DFT results

Compound; System; Method; Remark; Result
free-standing (001) slab of monoclinic (P21/c) HfO₂ with 6 cation layers; 2×1 cell, bare, doped with 2 Y for Hf and 1 O vacancy per 53 Å² cell, dopants in the second cation layer; r2SCAN+rVV10; "not checked against measurements; includes a move of the O vacancy to the surface"; "solution energy (taking up bixbyite Y2O3 and giving off monoclinic HfO2) 0.383 eV per Y; change on doping in the vacuum-level step (face near the dopants minus far face) -1.12 eV"
a free-standing (100) film of 6 cation layers cut from polar orthorhombic (Pca21) ZrO2; polar axis c, 1×2 cell, bare, doped with 2 Y for Zr and 1 O vacancy per 51 Å² cell, dopants in the outermost cation layer; r2SCAN on r2SCAN+rVV10 geometries; "not checked against measurements; the doped film is only metastable"; "solution energy (taking up bixbyite Y2O3 and giving off monoclinic ZrO2) 0.305 eV per Y; change on doping in the vacuum-level step (face near the dopants minus far face) -0.93 eV"